[HSE06 on r2SCAN geometries] diamond (Fd-3m) with Ge on 1.56% of the C sites (2.8×10²¹ cm⁻³), periodic array of neutral dopants, at the undoped r2SCAN lattice, no spin-orbit coupling (remark: not checked against measurements): ΔE on doping of the lowest split VBM level = -1.753 eV, spectral weight of the lowest sublevel of the split valence band edge = 8 %, energy of the second-lowest VBM-derived level in the doped crystal relative to the undoped VBM = 0.208 eV, spectral weight in the next-to-lowest level arising from valence band edge splitting = 89 %
[r2SCAN+rVV10] substrate-free Hf0.5Zr0.5O2 film 6 cation layers thick, cut parallel to the (101) plane of the tetragonal P42/nmc crystal, indexed on a 3.6 × 3.6 × 5.2 Å cell, Hf and Zr in alternate planes, with 2 H2O taken up on each face, doped with 2 Gd for Hf and 1 O vacancy per 45 Å² cell, dopants in the second cation layer at the face with the higher vacuum level before doping (remark: not checked against measurements; includes a lasting rearrangement of the host; includes a move of the O vacancy to the surface; sensitive to the arrangement of H): layer-resolved mean bond-vector change on doping, cation layer 1 from the higher-E_vac face of the pristine film = 0.70 angstrom, layer-resolved mean bond-vector change on doping, cation layer 2 from the higher-E_vac face of the pristine film = 0.35 angstrom, layer-resolved mean bond-vector change on doping, cation layer 3 from the higher-E_vac face of the pristine film = 0.13 angstrom, layer-resolved mean bond-vector change on doping, cation layer 4 from the higher-E_vac face of the pristine film = 0.04 angstrom, layer-resolved mean bond-vector change on doping, cation layer 5 from the higher-E_vac face of the pristine film = 0.02 angstrom, layer-resolved mean bond-vector change on doping, cation layer 6 from the higher-E_vac face of the pristine film = 0.03 angstrom
[r2SCAN on HSE06 geometries] rutile GeO2 (P42/mnm), N on O's site next to N on O's site, charge -1, spin 1/2, about C1 symmetry, nucleus: O with 3 Ge at 1.85 to 1.91 Å, 2.71 Å from the atom with the most spin (remark: in a test radical the isotropic part was over 25% off the all-electron value): isotropic hyperfine interaction with the oxygen-17 nucleus = -3.22 MHz, anisotropic ¹⁷O hyperfine coupling constant b (A∥ = a + 2b) = -2.69 MHz
[RPBE//r2SCAN+rVV10] amorphous ZrF4, reaction Zr* + F* + Si(CH3)3(OCH3)(g) → Zr(OCH3)* + SiF(CH3)3(g) at a top Zr atom (originally bonded to 6 F), 1.39 nm² cell (remark: not checked against measurements; one site of one small amorphous model): energy change on ligand uptake = -0.47 eV
[r2SCAN meta-GGA] amorphous Ga-Zn oxide (Ga:Zn = 2:1), O atom (bonded to 2 Ga and 1 Zn at 1.84 to 1.98 Å), defect-free, quenched sample 7 (remark: such values missed their lab check; a learned potential made the glass): C_Q (e²qQ/h) of ¹⁷O = 4.24 MHz, quadrupole asymmetry parameter η = 0.51
[HSE06-D3(BJ)//r2SCAN+rVV10] α-PdCl2(110), reaction Pd* + 2 Cl* + C2H6(g) → Pd vacancy + PdCl(C2H5)(g) + HCl(g) at a top Pd atom (originally bonded to 4 Cl), 1.55 nm² slab cell (remark: r2SCAN+rVV10 missed its lab check on which materials etch): ΔE_rxn per atom removed (overall reaction) = 5.48 eV
[RPBE on rescaled r2SCAN geometries] additional C atom in a-Ru70Ta30, in one cell, at the most stable site, with nearby atoms Ru 2.05, Ru 2.11, Ru 2.13, Ru 2.16, Ta 2.35, Ru 2.36, Ta 2.49 Å away, without zero-point energy (remark: not checked against measurements; a learned potential made the glass): solution energy per solute atom at the energetically preferred site, with respect to diamond = -0.34 eV
[HSE06 hybrid DFT] wurtzite beryllium monoxide (P63mc), silver-for-beryllium substitution (remark: a charge may not be stable; the carriers may be the host's own): maximum stable charge state, q_max = 2 e
[DFT-LDA] bilayer of GaSe-type GaInS2 (S-Ga-In-S from the bottom) on GaSe in AbbA BaaB stacking, bottom-up stacking notation, uppercase anions, strained into a commensurate 1×1 cell (remark: not checked against measurements): valence band edge referenced to the upper vacuum level = -6.200 eV, CBM energy referenced to the top-surface vacuum level = -4.746 eV
[RPBE-D3(0) on r2SCAN+rVV10 geometries] one Se atom on free-standing graphene with a four-atom hole (one C and its three neighbours) (remark: r2SCAN+rVV10 missed the one such barrier measured; bonds of the sheet break open; a lower site may be missing; only between two bound sites, not for getting free; partly strain, at r2SCAN+rVV10's lattice constant): barrier to cross the sheet from the site where it first adsorbs = 0.74 eV
[PBEsol on r2SCAN geometries] molybdenum monophosphide (MoP) (P-6m2), nickel-for-molybdenum substitution, chemical potentials bounded by the elemental phases or spontaneous vacancy formation, competing compounds not considered (remark: not checked against measurements): defect formation energy of dissolved Ni, Mo-rich chemical potentials, bulk Ni reference = 1.58 eV, defect formation energy of dissolved Ni, P-rich chemical potentials, bulk Ni reference = 0.06 eV
[HSE06 on r2SCAN geometries] amorphous indium-zinc oxide (1:2 In:Zn), O atom (bonded to 2 In and 2 Zn; 2.79 Å from the defect) at an O vacancy with one H 2.6 Å away (charge -1; as H on metal; the missing O was bonded to 2 In and 1 Zn; the metals nearest to the vacant site are Zn at 1.7 Å, In at 1.7 Å, In at 1.9 Å, In at 3.2 Å and Zn at 3.7 Å) (remark: such values missed their lab check; a learned potential made the glass; metals trap two of the electrons, and in HSE06 such forms are almost never as stable as charge +1; the sign means little, as η is near 1): C_Q (e²qQ/h) of ¹⁷O = 2.60 MHz
[PBEsol on HSE06 geometries] zinc-blende indium monophosphide (F-43m), germanium-for-phosphorus substitution, charge 0, spin 1/2, about C1 symmetry, nucleus: P with 4 In at 2.56 to 2.58 Å, 4.19 Å from the atom with the most spin (remark: sensitive to the k-mesh; the isotropic part lacks core polarization; in a test radical the isotropic part was over 25% off the all-electron value): ³¹P isotropic hyperfine interaction a_iso = 27.5 MHz, axial hyperfine parameter b of phosphorus-31 (with A∥ = a + 2b) = 21.3 MHz
[PBEsol ΔSCF on r2SCAN+rVV10 geometries] bare Ir(111), C atom (in C6H14NSi; bonded to 3 H and C; one of 4 alike) of reacted SiH3(NiPr2) (split into C6H14NSi (on Ir) and 3 × H (on Ir)), coverage 0.98 per nm² (remark: not checked against measurements; other products may be lower; the hole is probably overscreened in this small cell; a charge-transfer final state, so the main line may lie higher): C 1s binding energy shift with respect to C bound to 3 H and another C in gaseous SiH3(NiPr2) (adsorbate-free surface's work function added) = -0.02 eV
[r2SCAN molecular dynamics] hydroxylated monoclinic HfO2(-111), with 2.3 terminal OH, 2.3 bridging OH and 2.3 H2O per nm², recoil ejection of OH from the surface, kick along the outward normal to the group OH as a whole, which has 1 O-Hf bond to the surface and whose O lies 0.56 Å below the highest atom, 1.31 nm² cell at 0 K, one trajectory after a recoil of 8.088 eV (remark: the fragment may still share charge with the slab where its flight was stopped): max. displacement in the slab as the OH group gets clear = 1.58 angstrom
[RPBE on r2SCAN geometries] initially bare Al(100), then modified (added F: 0.8 per nm²), recoil ejection of Al from the surface, kick along the outward normal to the Al atom, which has 8 Al-Al and 1 Al-F bonds to the surface and lies 1.16 Å below the highest atom, 1.27 nm² cell at 0 K (remark: the same calculation in r2SCAN missed its lab check on differences between elements' cohesive energies): energy cost of removing a neutral aluminum atom with all atomic positions fixed = 3.75 eV
[harmonic transition-state theory on optB88-vdW//rev-vdW-DF2] dissociation of adsorbed WCl6 into WCl5* and Cl* on Si-terminated WSi2(112) (tetragonal phase) bearing 3.2 N(CH3)2 per nm², slab cell with a surface area of 1.24 nm² (remark: the same calculation in rev-vdW-DF2 missed its lab check on clean surfaces' barriers; it may split as it lands; may be too fast, as any rise to the separated fragments isn't counted): log10(kf/s⁻¹) at 200 °C = 11.9, log10(kf/s⁻¹) at 300 °C = 12.0, log10(kf/s⁻¹) at 400 °C = 12.1
[r2SCAN+rVV10] polar orthorhombic (Pca21) Hf0.5Zr0.5O2 with Sc on 9.38% of the cation sites and V on 9.38% of the cation sites, σ = 0, Hf13Zr13Sc3V3O64 SQS (one configuration), monodomain, direction 1 = longest axis, direction 3 = +P defined from the fluorite structure: frozen-ion elastic constant C33 = 437 GPa
[RPBE on r2SCAN geometries] Zr-for-W substitution in amorphous W36Si14N50, mean value over the sites sampled (remark: not checked against measurements; a learned potential made the glass): substitution energy relative to bulk Zr and bulk W = -2.24 eV
[r2SCAN+rVV10 on r2SCAN geometries] GaAs(110) with one OH on each top Ga and one H on each top As, recoil ejection of H from the surface, outermost H atom with 1 H-O bond to the surface, recoil along the outward surface normal, 1.35 nm² cell, 0 K (remark: not checked against measurements): energy cost of removing a neutral hydrogen atom with all atomic positions fixed = 5.12 eV
[HSE06 on r2SCAN geometries] amorphous 2:1:3 indium-gallium-zinc oxide, O atom (bonded to 2 In and 2 Zn; 3.96 Å from the defect) at interstitial H (charge +1; as a hydroxyl; nearest metals Zn at 2.2 Å, Zn at 2.4 Å, Zn at 2.4 Å, Zn at 2.5 Å and Zn at 3.2 Å) (remark: such values missed their lab check; a learned potential made the glass; includes a lasting rearrangement of the glass): C_Q (e²qQ/h) of ¹⁷O = 2.94 MHz
[PBEsol on HSE06 geometries] α-aluminum(III) oxide, rhenium-for-aluminum substitution, charge -1, spin 1/2, about C1 symmetry, nucleus: Al with 6 O at 1.81 to 1.99 Å, 3.51 Å from the atom with the most spin: ²⁷Al CQ = -3.94 MHz, spin density integrated over the atom's Voronoi cell = 0.002 electrons
[RPBE//rev-vdW-DF2] NH3 adsorbed on Al/Cu-terminated η2-CuAl(001) (axes b < c < a) (remark: the same calculation in rev-vdW-DF2 missed its lab check on binding energies): harmonic ΔG_ads at 200 °C, 10 Pa = 0.40 eV, harmonic ΔG_ads at 300 °C, 10 Pa = 0.62 eV, harmonic ΔG_ads at 400 °C, 10 Pa = 0.84 eV
[harmonic transition-state theory on r2SCAN+rVV10//rev-vdW-DF2] reaction Ta((CH3)3CN)(HN(CH3)2)(N(CH3)2)(NH2)* → Ta((CH3)3CN)(N(CH3)2)(NH2)* + HN(CH3)2* on N-terminated ε-TaN(10-11) (remark: the same calculation in rev-vdW-DF2 missed its lab check on barriers): log10(kf/s⁻¹) at 200 °C = 8.0, log10(kf/s⁻¹) at 300 °C = 9.0, log10(kf/s⁻¹) at 400 °C = 9.8, log10 of the reverse rate coefficient in s⁻¹ per surface site at 300 °C, for unit coverages of the reacting species = -4.4
[HSE06 on r2SCAN geometries] ZnO:Bi (P63mc, [Bi] = 2.6×10²¹ cm⁻³, 6.25% of Zn sites), neutral dopants in a periodic supercell, undoped r2SCAN lattice parameters, without SOC (remark: not checked against measurements): theoretical mean energy of the in-gap dopant band (VBM = 0) = 0.41 eV, theoretical in-gap impurity band minimum (energy above the VBM) = 0.00 eV, theoretical upper limit of the impurity-induced band of gap states above the valence band maximum (VBM) = 0.60 eV, in-gap impurity band filling = 100 %, Bi character of the in-gap impurity band = 20 %, weight of the in-gap impurity band on the neighbors of Bi = 59 %
[DD-PBE0] an O vacancy in amorphous In-Ta oxide (In:Ta = 5:1) (remark: a learned potential made the glass; not checked against measurements; single trapped electrons weren't searched, and may be lower in hybrids; some of its traps are shallow in r2SCAN, and may ionise in a larger cell; at some sites another trap is over 1 eV lower): standard deviation of the ε(+2/0) transition level across defect sites = 0.61 eV, σ of ε(+2/0) over sites, after any downhill hop at each charge = 0.61 eV
[r2SCAN+rVV10] SiMe3(NMe2) adsorbed on GaN(0001), with three Cl for every four top Ga atoms, intact molecule, surface coverage 0.95 nm^-2 (remark: the gap nearly closes, so it's sensitive to the cell and method; the slab has an unscreened polarization field): surface preparation energy (distortion to the adsorption geometry) = 0.00 eV, adsorbate preparation energy = 0.00 eV, interaction energy between the distorted adsorbate and distorted surface = -0.48 eV, non-local dispersion part of the adsorption energy = -0.37 eV
[r2SCAN ΔSCF on r2SCAN+rVV10 geometries] pristine molybdenum (110) substrate, F atom (bonded to C) of intact adsorbed CF3, adsorbed at a surface density of 0.89 × 10¹⁴ per cm² (remark: its lab check passed, but had no case like this): F 1s core-level binding energy relative to EF (calibrated against one experimental peak) = 687.02 eV
[harmonic transition-state theory on RPBE//rev-vdW-DF2] CH3CH(CH3)OH* → CH3C(CH3)OH* + H* on Ru(0001) precovered with 5.9 CH3/nm², slab cell with a surface area of 1.02 nm² (remark: may be too fast, as any rise to the separated fragments isn't counted; the reactant is unbound in this method, so this means little): log10(kf/s⁻¹) at 200 °C = -5.1, log10(kf/s⁻¹) at 300 °C = -2.2, log10(kf/s⁻¹) at 400 °C = -0.1
[ωB97M-V/SMD//B3LYP-D4] the aqueous cleavage of the Al-P bond of AlCl2(H2O)-PH2 (a cluster model of AlP) by H3PO4, 3 further explicit waters, etchant at 1 mol/L, a path on which the metal first binds the new group (remark: this method missed its lab check; includes the metal's uptake of water; the metal may hold too few waters): ΔG of the product complex vs. separated reactants (25 °C) = -119.2 kJ mol⁻¹
[r2SCAN+rVV10] clean GaSb (110), neutral P atom on Sb's site, in-plane supercell area 1.58 nm² (remark: this method missed its lab check): energy change on moving the atom from the sixth layer to the top layer = 0.15 eV, E(layer 2) − E(layer 6) = -0.09 eV, segregation energy from the sixth atomic layer to the third atomic layer, negative if favourable = 0.05 eV, segregation energy from the sixth to the fourth atomic layer, negative if favourable = -0.01 eV
[HSE06-D3(BJ)//r2SCAN+rVV10] fluorinated (-111)-oriented slab of monoclinic ZrO2 with 18.0 × 10¹⁴ fluorine atoms per cm², reaction ZrH4* → Zr vacancy + ZrH4(g) at a top Zr atom (originally bonded to 6 F; already out on the surface, 6.4 Å from its lattice site), restructured surface, 1.33 nm² supercell (remark: not checked against measurements; includes a rearrangement of the surface; the surface has many rebuilt forms, and lower ones may exist; the surface is metastable, as it has a lower form): desorption energy (E_des) of the etch product = 4.44 eV